Computed values

MoO2Cl2 adsorbed on W(110) + (2×1)-O(3-fold hollow) at θ = 1/2 (1.13 nm² cell) was studied in r2SCAN+rVV10 (remark: a bond of the adsorbed molecule is much longer than in the gas), where its closest Mo···W contact, Mo of the molecule to W of the surface equals 2.63 angstrom, its closest O···W contact, O of the molecule to W of the surface equals 2.08 angstrom, its closest Mo···O contact, Mo of the molecule to O of the surface equals 2.23 angstrom, its max. Δd/d0 of the molecule's Mo-O bonds on adsorption equals 24 % and its total Bader charge of the adsorbed molecule equals -1.37 e.